Calculated properties

Cd2GeSe4 in I-4 by LAK (remark: doubtful: it includes the strain energy of another functional's geometry) → formation energy -0.59 eV per atom
tetragonal Mg2Y3 in P4/mmm, #123 by optPBE-vdW → formation energy -0.07 eV per atom
monoclinic Cd2Zn6SeSTe6 in Cm, #8 by r2SCAN → formation energy -0.63 eV per atom
HfW2Se8 in P-3m1 by r2SCAN+D3(BJ) → formation energy -0.33 eV per atom
tetragonal Ca3W2O7 in I4/mmm, #139 by LDA (remark: doubtful: it includes the strain energy of another functional's geometry) → formation energy -2.79 eV per atom
orthorhombic WSi2 in Cmcm, #63 by PET-OMat-S (machine-learned potential) → formation energy -0.09 eV per atom; vs expt.: WSi2 (tetragonal, I4/mmm): formation enthalpy = -22.4 kcal/mol, or -0.324 eV/atom
cubic Ba2AlBiO6 in Fm-3m, #225 by LDA (remark: doubtful: it includes the strain energy of another functional's geometry) → formation energy -2.57 eV per atom
hexagonal Ti3GaN2 in P6_3/mmc, #194 by optB88-vdW (remark: doubtful: it includes the strain energy of another functional's geometry) → formation energy -1.67 eV per atom